Compound	Space group	Case	Theory	Remark	Log10 of the solubility in Br atoms per host atom (100 °C)	Log10 of the solubility in Br atoms per host atom (400 °C)	Log10 of the solubility in Br atoms per host atom (800 °C)
AuAl2	Fm-3m	interstitial Br, under 1 bar of Br2, if no compound forms	r2SCAN+rVV10 on rescaled r2SCAN geometries	not checked against measurements; the lowest interstitial has a host atom off its site, which may take a high barrier to reach; in the undisturbed crystal it would dissolve less, bind to vacancies much more strongly and perhaps move faster	-42.1	-25.0	-17.0